Calculated properties

GaAlAsBi (R3m), using the GaAlAsSb cell parameters by DFT-LDA => calculated band gap 0.0 eV
ordered Cd0.5Zn0.5S (R3m), +4.5% shear deformation between [0001] and [11-20] by DFT (PBEsol) => calculated band gap 1.2 eV
CuAg2O (C2/m) by DFT (PBEsol) => calculated band gap 0.0 eV
CdHgZnSe3 (Pmm2), using the CdHgZnS3 cell parameters by hybrid DFT (HSE06) => calculated band gap 1.4 eV
AgZn2I5 (P1), pressurized to 4.5 GPa by DFT (r2SCAN) => calculated band gap 2.6 eV
SrHe2TiF6 (Fm-3m) by r2SCAN0 => calculated band gap 8.3 eV
BaSrSeSO8 (P3m1), +1% biaxial strain in the (10-10) plane, other dimensions held by r2SCAN+SOC => calculated band gap 4.9 eV
Cs2Pd2PtSe4 (Fmmm), (010) in-plane biaxial strain of -0.75% by PBE0 => calculated band gap 2.5 eV
BaAsO3 (Fm-3m) by HSE12s => calculated band gap 1.4 eV
Bi2O2Se (I4/mmm) by DFT (PBEsol) => calculated band gap 0.4 eV
Ba2Zn4BiP3 (C222) by hybrid DFT (HSE06) => calculated band gap 0.0 eV
MoN2 (P63/mmc), pressurized to 10 GPa by hybrid DFT (HSE06) => calculated band gap 1.7 eV
Sr5MgN2Sb2 (I4/mmm) by hybrid DFT (HSE06) => calculated band gap 0.6 eV
MgCdSTe (Pmm2), (001) in-plane biaxial strain of -4.5% by DFT (PBEsol) => calculated band gap 0.7 eV
CsCu3S2 (C2/m), using the TlCu3S2 cell parameters by DFT-LDA => calculated band gap 0.7 eV
BiAsO4 (Pbcn) by GW (G0W0@r2SCAN) => calculated band gap 4.5 eV